First-principles data

crystal; functional; interfacial work of separation [J/m²]; smallest cross-interface atomic separation [Å]; interface dipole potential step ΔV [eV]
P-421m BaS3(001) on P-4m2 HgCdTe2(100) [zincblende (110)]; r2SCAN+rVV10; 0.368; 2.66; -0.0861